Simulation summary

Formula & System & Theory & Remark & Ground-state Bader charge of Ni [e] & net Bader charge of the core-ionized nickel atom, core-hole charge included [e] \\
\hline
bare, unpassivated NiSi(010) (space group No. 62, Pnma setting, b shortest) & surface Ni atom (bonded to 4 Si, and to Si of the adsorbate; level with the adsorbate-free surface's top heavy atom) beside reacted SiF2 (split into FSi (on Ni and Si) and F (on Si)), adsorbate coverage of 0.89 per nm² & r2SCAN on r2SCAN+rVV10 geometries & the thin slab distorts; the surface is metastable, as it has a lower form; other products may be lower & -0.61 & -0.22 \\
clean NiAl(110) surface & surface Ni atom (bonded to 6 Al and 3 Ni, and to N of the adsorbate; level with the adsorbate-free surface's top heavy atom) beside intact adsorbed benzotriazole, adsorbate coverage of 1.08 per nm² & r2SCAN on r2SCAN+rVV10 geometries & - & -1.19 & -0.48 \\